Calculated properties

1. TiC in Fm-3m, No. 225, substitutional hafnium impurity at the titanium site: PBEsol on r2SCAN geometries (remark: not checked against measurements) Hf impurity formation energy, referenced to bulk Hf and bulk Ti 0.32 eV
2. AuAl<sub>2</sub> in Fm-3m, No. 225, substitutional bismuth impurity at the gold site: optB86b-vdW on r2SCAN geometries (remark: not checked against measurements) Bi impurity formation energy, referenced to bulk Bi and bulk Au 2.81 eV
3. Ni<sub>3</sub>Si in Pm-3m, No. 221, substitutional zirconium impurity at the nickel site: PBEsol on r2SCAN geometries (remark: not checked against measurements) Zr impurity formation energy, referenced to bulk Zr and bulk Ni 1.06 eV
4. TaN in P-62m, No. 189, substitutional calcium impurity at the tantalum site, most stable of the symmetry-inequivalent sites: PBEsol on r2SCAN geometries (remark: not checked against measurements; may not be converged with the cell's size) Ca impurity formation energy, referenced to bulk Ca and bulk Ta 0.58 eV
5. NbC in Fm-3m, No. 225, substitutional chromium impurity at the niobium site: optB86b-vdW on r2SCAN geometries (remark: not checked against measurements) Cr impurity formation energy, referenced to bulk Cr and bulk Nb 1.93 eV
6. single interstitial Co atom in a-Zn<sub>2</sub>SiO<sub>4</sub>, q = 0, average of the lowest-energy sites of the cells: r2SCAN+rVV10 on r2SCAN geometries (remark: not checked against measurements; a learned potential made the glass; charge or spin leaves the guest in some cells) solution energy referenced to bulk Co 1.03 eV, solution energy relative to a free Co atom -3.87 eV
7. Ni<sub>2</sub>Si in Pnma, No. 62, substitutional lithium impurity at the silicon site, Δμ<sub>i</sub> ≤ 0 and vacancy E<sub>f</sub> ≥ 0 as the only bounds on the rich limits, no limits from other compounds: optB86b-vdW on r2SCAN geometries (remark: not checked against measurements) dissolution energy of Li from bulk Li (Ni-rich) -0.75 eV, dissolution energy of Li from bulk Li (Si-rich) 0.86 eV
8. single interstitial Co atom in a-TiSi<sub>2</sub>O<sub>6</sub>, charge state -1, E<sub>F</sub> at midgap, averaged over the lowest-energy site of each cell: r2SCAN+rVV10 on r2SCAN geometries (remark: not checked against measurements; a learned potential made the glass; charge or spin leaves the guest in some cells; an electronic state is unsure) solution energy referenced to bulk Co 3.61 eV, solution energy relative to a free Co atom -1.28 eV
9. single interstitial Ge atom in a-Si<sub>2</sub>N<sub>2</sub>O, charge state +2, E<sub>F</sub> at midgap, averaged over the lowest-energy site of each cell: PBEsol on r2SCAN geometries (remark: not checked against measurements; a learned potential made the glass; the guest binds to a flaw of the glass in some cells) solution energy referenced to bulk Ge 2.77 eV, solution energy relative to a free Ge atom -1.38 eV
10. single interstitial Ir atom in a-Y<sub>2</sub>O<sub>3</sub>, q = 0, average of the lowest-energy sites of the cells: r2SCAN+rVV10 on r2SCAN geometries (remark: not checked against measurements; a learned potential made the glass) solution energy referenced to bulk Ir 2.61 eV, solution energy relative to a free Ir atom -4.97 eV
11. Nb<sub>4</sub>N<sub>3</sub> in I4/mmm, No. 139, substitutional iridium impurity at the niobium site, most stable of the symmetry-inequivalent sites, chemical-potential limits from the pure elements or the onset of spontaneous vacancies, other compounds neglected: PBEsol on r2SCAN geometries (remark: not checked against measurements) dissolution energy of Ir from bulk Ir (Nb-rich) 3.16 eV, dissolution energy of Ir from bulk Ir (N-rich) 1.13 eV
12. extra Mn atom in porous OSG (SiCOH) with CH3:Si = 2:3, charge state +1, E<sub>F</sub> at midgap, averaged over the lowest-energy site of each cell: r2SCAN+rVV10 on r2SCAN geometries (remark: not checked against measurements; the glass is a bond-switching model) solution energy referenced to bulk Mn 2.24 eV, solution energy relative to a free Mn atom -1.22 eV